DFT results

compound & space group & functional & calculated smallest direct gap [eV] & density [g/cc] \\
\hline
PtNiMgO4 & Imma, #74 & hybrid DFT (HSE06) & 3.85 & 7.42 \\